initially bare MgO(100), after replacing 11.4 O per nm² by S, 1.41 nm² cell
functional: HSE06//r2SCAN+rVV10
remark: a rebuilt layer, which a real surface needn't reach; the slab may be too thin
energy of the highest occupied electronic state in the slab's upper half, with the vacuum level at zero: -7.44 eV
lowest unoccupied state in the upper half of the slab, referenced to the vacuum level: -2.99 eV

amorphous In-Ga-Zn oxide (In:Ga:Zn = 1:3:2), Ga atom (bonded to 4 O; 2.93 Å from the defect) at interstitial H (charge -1; as a hydroxyl; nearest metals Zn at 2.4 Å, Ga at 2.4 Å, In at 2.7 Å, Zn at 2.8 Å and Zn at 2.8 Å)
functional: HSE06 on r2SCAN geometries
remark: such values missed their lab check; a learned potential made the glass; metals trap two of the electrons, and in HSE06 such forms are almost never as stable as charge +1; the sign means little, as η is near 1
⁷¹Ga C_Q: -16.2 MHz

an O vacancy holding one H in amorphous In-Ta oxide (In:Ta = 5:1), charge -1, with H bonded to In at 1.77 Å, In at 2.12 Å, and 2.44 Å from the nearest O
functional: r2SCAN
remark: a learned potential made the glass; this method's wavenumbers just missed their lab check
ω_max of H (harmonic): 1612 cm-1
Bader charge of H: -0.43 e

polar Pca2₁ Hf0.5Zr0.5O2 containing K on 6.25% of cation sites together with compensating O-site vacancies on 4.69% of O sites, unstressed, disorder represented by a single Hf15Zr15K2O61 quasirandom cell
functional: r2SCAN+rVV10
remark: a more distorted form of the stress-free polar phase is lower
volume per cation: 33.89 Å³
average anion off-centring along the polar direction, relative to the fluorite sites: 0.301 Å